Computed values

Within r2SCAN+rVV10, a free-standing h-BN monolayer with one B vacancy and one C atom on its surface (remark: r2SCAN+rVV10 missed the one such barrier measured) is found to have a transition-state energy for passing through, relative to an adatom on the pristine sheet of -12.16 eV.